Computed values

With PET-OMAD-S (machine-learned potential), we obtain for ScBN2 (P3m1) a lowest optical phonon frequency at Γ (imaginary shown as negative) of 76.30 cm^-1. Calculations on ordered In₀.₅Al₀.₅Sb (P3m1) with PET-OMAD-S+D3(BJ) (machine-learned potential) yield a lowest optical phonon frequency at Γ (imaginary shown as negative) of 34.98 cm^-1. With PET-OMat-S (machine-learned potential), we obtain for N8 Si1 Zr5 (F-43m) a lowest optical phonon frequency at Γ (imaginary shown as negative) of 33.54 cm^-1. Calculations on Al3 As1 P2 (P3m1) with GGA-PBEsol yield a lowest optical phonon frequency at Γ (imaginary shown as negative) of 74.32 cm^-1 and a mean electronic dielectric constant ε∞ of 8.702. Calculations on MgZnO2 (Pmma) (+2% biaxial strain in the (100) plane, other dimensions held) with PBE+D3(BJ) yield a lowest optical phonon frequency at Γ (imaginary shown as negative) of 80.67 cm^-1 and a mean electronic dielectric constant ε∞ of 3.823. With rev-vdW-DF2, we obtain for B1 N1 (Fmm2) ((010) biaxial strain, ε = -3.6%) a lowest optical phonon frequency at Γ (imaginary shown as negative) of 714.2 cm^-1. With r²SCAN, we obtain for In2 Mn1 O4 (Fd-3m) a lowest optical phonon frequency at Γ (imaginary shown as negative) of 84.13 cm^-1. Calculations on ZrNbCl6 (Fm-3m) with GGA-PBE yield a lowest optical phonon frequency at Γ (imaginary shown as negative) of -39.24 cm^-1. With EAM (force field), we obtain for Ti1 W1 (Cmmm) ([001] axis strained uniaxially by +1.2%) a lowest optical phonon frequency at Γ (imaginary shown as negative) of 93.29 cm^-1. With GGA-PBEsol, we obtain for InAlN2 (P3m1) (+1% uniaxial strain along [0001], other dimensions held) a lowest optical phonon frequency at Γ (imaginary shown as negative) of 143.0 cm^-1. Calculations on elpasolite Cs₂LiYCl₆ (Fm-3m) (at p = 6 GPa) with r²SCAN yield a lowest optical phonon frequency at Γ (imaginary shown as negative) of 65.20 cm^-1 and a mean electronic dielectric constant ε∞ of 3.137. With GGA-PBEsol, we obtain for K2 O3 Te1 (P-3) ((0001) biaxial strain, ε = -3%) a lowest optical phonon frequency at Γ (imaginary shown as negative) of 73.69 cm^-1, a mean electronic dielectric constant ε∞ of 2.985, an isotropically averaged refractive index n(λ → ∞) of 1.728 and a linear birefringence (e-ray index minus o-ray index) of -0.063. With GGA-PBE, we obtain for cubic perovskite SrNbO₃ ([110] axis strained uniaxially by -1%) a lowest optical phonon frequency at Γ (imaginary shown as negative) of 79.84 cm^-1. With r²SCAN, we obtain for Mg2SnSiN4 (I-4) (+1.6% uniaxial strain along [001]) a lowest optical phonon frequency at Γ (imaginary shown as negative) of 232.3 cm^-1, a mean electronic dielectric constant ε∞ of 4.820, an isotropically averaged refractive index n(λ → ∞) of 2.196 and a linear birefringence (e-ray index minus o-ray index) of 0.085. Calculations on C5 Ta2 Ti2 V1 (R-3m) with PET-MAD-S 1.6 (machine-learned potential) yield a lowest optical phonon frequency at Γ (imaginary shown as negative) of 87.73 cm^-1. Calculations on NiTi2 (Fm-3m) with SevenNet-l3i5 (machine-learned potential) yield a lowest optical phonon frequency at Γ (imaginary shown as negative) of 195.4 cm^-1. Calculations on Br3 Ga1 In3 (Pm-3m) with PET-OMat-S (machine-learned potential) yield a lowest optical phonon frequency at Γ (imaginary shown as negative) of 23.82 cm^-1. Calculations on Ag1 Cu1 Pd2 (Fm-3m) with GGA-PBE yield a lowest optical phonon frequency at Γ (imaginary shown as negative) of 133.4 cm^-1. Calculations on Ruddlesden-Popper Ba₂PbO₄ (at p = 20 GPa) with PET-OMat-S (machine-learned potential) yield a lowest optical phonon frequency at Γ (imaginary shown as negative) of 102.9 cm^-1. Calculations on O2 Sn1 (P3₂21) with GGA-PBEsol yield a lowest optical phonon frequency at Γ (imaginary shown as negative) of 96.32 cm^-1, a mean electronic dielectric constant ε∞ of 3.964 and an isotropically averaged refractive index n(λ → ∞) of 1.991. As measured, O2 Sn1 (P42/mnm) has a refractive index of 2 (mean index). As measured, O2 Sn1 (rutile, P42/mnm) has an electronic permittivity of 4 (directional average). With SevenNet-0 (machine-learned potential), we obtain for Al1 Ga2 O6 Sc1 (R3) a lowest optical phonon frequency at Γ (imaginary shown as negative) of 162.7 cm^-1. Calculations on ordered Mo₀.₅W₀.₅S₂ (P-6m2) ((0001) biaxial strain, ε = -1%) with optB88-vdW yield a lowest optical phonon frequency at Γ (imaginary shown as negative) of 28.60 cm^-1. With DFT-LDA, we obtain for Cd1 Hg1 Se1 Te1 (R3m) (at p = 2 GPa) a lowest optical phonon frequency at Γ (imaginary shown as negative) of 19.01 cm^-1. Calculations on Al2 Cu1 Li1 (Fm-3m) with r²SCAN yield a lowest optical phonon frequency at Γ (imaginary shown as negative) of 192.1 cm^-1. With GGA-PBEsol, we obtain for Al1 As1 In2 P2 (Cm) ([010] axis strained uniaxially by -2%) a lowest optical phonon frequency at Γ (imaginary shown as negative) of 57.39 cm^-1. With GGA-PBEsol, we obtain for Al1 As2 In2 Sb1 (P3m1) ((0001) biaxial strain, ε = -2.4%) a lowest optical phonon frequency at Γ (imaginary shown as negative) of 31.20 cm^-1. Calculations on O5 Ru1 W1 (Amm2) with CHGNet 0.3.0 (machine-learned potential) yield a lowest optical phonon frequency at Γ (imaginary shown as negative) of 69.95 cm^-1. Calculations on WMoO6 (P21) (+1.6% biaxial strain in the (001) plane) with PET-MAD-S 1.6 (machine-learned potential) yield a lowest optical phonon frequency at Γ (imaginary shown as negative) of 69.03 cm^-1. Calculations on Mo2 Ni9 Ti1 (R3m) with EAM (force field) yield a lowest optical phonon frequency at Γ (imaginary shown as negative) of -35.03 cm^-1. With PBE+D3(BJ), we obtain for Mo1 S4 Sn1 (P-6m2) ([0001] axis strained uniaxially by +3%) a lowest optical phonon frequency at Γ (imaginary shown as negative) of 20.92 cm^-1. Calculations on Be1 P2 S1 Y2 (P-6m2) with SevenNet-0 (machine-learned potential) yield a lowest optical phonon frequency at Γ (imaginary shown as negative) of 30.34 cm^-1. Calculations on Ca1 Se2 (I4/mmm) (ε = +3% along [001], all other strain components zero) with rVV10 yield a lowest optical phonon frequency at Γ (imaginary shown as negative) of 30.24 cm^-1.